Simulation summary

According to rev-vdW-DF2, CH3C(CH3)OH/Ru(0001) has a shortest interfacial C–Ru bond, adsorbate C to surface Ru of 2.17 Å, a shortest interfacial O–Ru bond, adsorbate O to surface Ru of 2.21 Å, an adsorbate C–C bond length of 1.52 Å and a C–O bond length in the adsorbate of 1.50 Å. According to RPBE//rev-vdW-DF2, the reaction CH3OH* → CH2OH* + H* on Rh(111) precovered with 6.0 Cl per nm² (1.01 nm² cell) (remark: not checked against measurements) has an energy change of the surface reaction, each species adsorbed on its own of 0.44 eV. According to r²SCAN ΔSCF, an N atom (bonded to 1 Al at 2.06 Å and 4 Ti at 2.08 to 2.16 Å; bonded to the added Al; in the electrode's outer plane) at Al on Ti's site (0.3 Å outside the electrode's outer plane) in a stack of amorphous HfO2 between TiN(001) electrodes (remark: atoms' shifts narrowly missed their lab check; one small model of the interface; the stack has a lower, rebuilt form) has a N 1s CLS vs. the same atom with the defect absent of -0.22 eV. At the r²SCAN level, the (v_{O}–v_{O}) defect complex in ZrSiO4 (zirconium silicate) in I4_1/amd (ground-state structure at each charge state q) (remark: not checked against measurements) shows a relaxation volume in charge state 0 of -3.9 Å3, a rate of change of formation energy with (001) in-plane biaxial tensile strain at charge 0 of 14 meV/%, a lowest slope of formation energy vs. tensile strain among defect orientations, uniaxial stress along [100], charge 0 of 6 meV/% and a highest slope of formation energy vs. tensile strain among defect orientations, uniaxial stress along [100], charge 0 of 8 meV/%. At the r²SCAN level, Ge (Fd-3m) with C on 1.56% of the Ge sites (6.8×10²⁰ cm⁻³) (periodic array of neutral dopants, at the undoped r2SCAN lattice, no spin-orbit coupling, conduction band edge taken at L) (remark: the same calculation in HSE06 missed its lab check; other states lie between the host-like edges; the band edge that is followed isn't the host's outermost in this method; the doped cell is a semimetal) shows a theoretical bandgap shift upon doping, measured between the host-like band edges of -0.069 eV. At the PBE0-D3(BJ) level, the gas-phase reaction MoCpH(CO)3 → MoCp(CO)3 + H shows a Mo-H bond length to the leaving ligand in the reactant of 1.700 Å, a total WMBO to the leaving ligand of 0.58, a relaxed bond force constant k_relaxed for the bond that dissociates of 206 N/m, a q_Bader(LG), reactant (LG = leaving group) of -0.17 e and an electronic dissociation energy to frozen fragments of 295 kJ/mol. At the HSE06 on r²SCAN geometries level, an O atom (bonded to 4 In; 3.46 Å from the defect) at an O vacancy (charge +2; the missing O was bonded to 1 In and 2 Zn; nearest metals Zn at 2.2 Å, In at 2.4 Å, Zn at 3.0 Å, Ga at 3.1 Å and Ga at 3.2 Å) in underdense amorphous InGaZnO4 of density 5.24 g/cm³ (remark: such values missed their lab check; a learned potential made the glass) shows a ¹⁷O quadrupolar coupling constant C_Q of -2.91 MHz. According to HSE06, CaCu5-type LaCu5 in P6/mmm (cell and coordinates from the r²SCAN meta-GGA) has an areal ballistic conductance for transport normal to the (0001) plane of 0.929 ×10¹⁵ S/m², an areal ballistic conductance for transport normal to the (10-10) plane of 0.574 ×10¹⁵ S/m², an areal ballistic conductance for transport normal to the (11-20) plane of 0.582 ×10¹⁵ S/m² and an areal ballistic conductance for transport normal to the (10-11) plane of 0.849 ×10¹⁵ S/m².